Computed values

Crystal, Space group, Case, Theory, Remark, Result
amorphous 1:1:4 indium-gallium-zinc oxide, -, "In atom (bonded to 4 O at 2.03 to 2.10 Å), pristine structure from quench run 5", HSE06 on r2SCAN geometries, "such values missed their lab check, which had only other elements; a learned potential made the glass", QCC C_Q for In-115 -196 MHz
reactant complex (RC) for the ligand-exchange reaction Nb(CH3)3Cl2 + SiH3N(CH3)2 → Nb(N(CH3)2)(CH3)3Cl + SiH3Cl in the gas phase, -, spin multiplicity 1, ωB97X-D3(BJ), -, r_Si–Cl (bond formed during the reaction) 3.05 angstrom; Mayer bond order of the new Si–Cl bond made by the reaction 0.08
"rutile GeO2, clean (110) surface", -, "ordered monolayer of the thiol C10H5F17S (R-SH → RS* + H*, R = 1H,1H,2H,2H-perfluorodecyl, H* on a surface anion)", rev-vdW-DF2, this kind of calculation missed its lab check; sensitive to the slab's thickness, "most favourable monolayer density in terms of energy per molecule (of 2.24, 2.8 and 3.74) 2.80 molecules/nm²"
RhH(CO)4 on Rh(111) with 9.9 preadsorbed H atoms per nm², -, 1.01 nm² surface supercell, RPBE//rev-vdW-DF2, the same calculation in rev-vdW-DF2 missed its lab check on clean surfaces; an adsorbed state may be short-lived; it may split as it lands; a bond is so stretched that an adsorbate may be little more than its pieces, weakening of adsorption relative to the clean surface (positive if weaker) 0.39 eV
hydroxylated α-Al2O3(0001) with 5.1 terminal OH and 5.1 bridging OH per nm², -, "reaction O-H* + SiH3(NiPr2) → O-SiH3* + HNiPr2 (first ligand exchange), surface cell area 1.37 nm²", r2SCAN+rVV10, -, Bader charge of reacting O (TS) -1.57 e; Bader charge of reacting H (TS) 0.58 e; Bader charge of reacting Si (TS) 2.93 e; Bader charge of reacting N (TS) -1.43 e
ordered Mg0.5Zn0.5Se, P-4m2, "Si_i, atomically ordered alloy", G0W0 from r2SCAN + r2SCAN+rVV10 relaxation energies, a lower state may be missing; the guest may have taken a host atom's site; an unsure finite-size correction; the host's gap may be too narrow; not converged with the cell's size; not checked against measurements, (4+/2+) CTL above the VBM 0.98 eV
4H-SiC, -, "B_Si–Mg_Si, 4H polytype, charge 0, spin 3/2, on the quasi-cubic site of Si and the quasi-cubic site of Si, about C1 symmetry, nucleus: C with 3 Si at 1.85 to 1.87 Å and 1 Mg at 2.12 Å, 3.52 Å from the atom with the most spin, mean of 2 alike", hybrid DFT (HSE06), the ground state is unsure, isotropic ¹³C hyperfine coupling constant 13.6 MHz; ¹³C anisotropic hyperfine parameter b (A∥ = a + 2b) 14.2 MHz; N↑ − N↓ in the atom's Voronoi cell 0.459 electrons; N_s↑ − N_s↓ in the atom's PAW sphere 0.014 electrons; atomic p spin population ρ_p (PAW sphere) 0.251 electrons
"a 6-atom Ti cluster on bare CoSi2(111), ending in a Si-Co-Si trilayer", -, -, r2SCAN+rVV10, "this method missed its lab check; reactions weren't searched for, so a lower one may exist", energy of the configuration with broken surface bonds relative to the lowest-energy intact one -0.38 eV
Rh(C2H4) adsorbed on Al/Rh-terminated RhAl(110) precovered with 4.0 Al(CH3) per nm², -, 1.01 nm² cell, rev-vdW-DF2, -, q_ads (Bader) -1.96 e; ΔΦ (after minus before adsorption) 0.13 eV; highest adsorbate normal-mode frequency (harmonic approximation) 3137 cm⁻¹
intermediate in the aqueous cleavage of the Si-O bond of Si(CH2OH)(OH)2-OSiH3 (a cluster model of a low-k film or a silane's monolayer) by acid hydrolysis with H3O⁺, -, "3 further explicit waters, etchant at 1 mol/L, associative path; at this point: adduct", ωB97M-V/SMD//B3LYP-D4, -, Wiberg index of the scissile Si–O bond to the leaving group 0.42; intrinsic atomic orbital partial charge on the central silicon atom 1.78 e; q_IAO(leaving O) -0.86 e
(110) MgF2 surface, -, "ligand transfer F* + TiCl4 → Cl* + TiFCl3, which hands Cl to a top Mg atom (originally bonded to 5 F), surface unit cell of 1.58 nm²", r2SCAN+rVV10, not checked against measurements; the ligand ends on another atom, reaction energy from the separated reactants to the separated products 0.14 eV
"hydroxylated wurtzite ZnO(10-10), with 3.0 terminal OH, 3.0 bridging OH and 3.0 H2O per nm² of surface", -, "N atom (in C9H24HfN3; bonded to 2 C and Hf; one of 3 alike) of the adsorbed product of the step O-H* + Hf(NEtMe)4 → O-Hf(NEtMe)3* + HNEtMe, adsorbed at a surface density of 0.75 × 10¹⁴ per cm²", HSE06 ΔSCF on r2SCAN+rVV10 geometries, not checked against measurements; the product may have lower forms, nitrogen 1s core-level shift (CLS) from the N site with 2 C and one Hf as nearest neighbours in an isolated Hf(NEtMe)4 molecule -0.96 eV